compound; space group; theory; result
Cs3U2O10As; C2/c; r2SCAN; "average Bader volume per Cs atom 37.8 Å3; average Bader volume per U atom 14.8 Å3; average Bader volume per As atom 7.8 Å3; average Bader volume per O atom 17.4 Å3"
SnGaPd2Ba; P4/nmm; r2SCAN; "average Bader volume per Ba atom 25.3 Å3; average Bader volume per Pd atom 23.5 Å3; average Bader volume per Ga atom 17.6 Å3; average Bader volume per Sn atom 23.8 Å3"